Computed values

hexagonal La$_{2}$O$_{3}$ (space group P$\bar{3}$m1, #164) by HSE06@PBE → theoretical largest energy gap near the Fermi level 5.595 eV, theoretical energy separation between the highest filled and lowest empty states 5.595 eV [experimental value: band gap = 6.0 eV]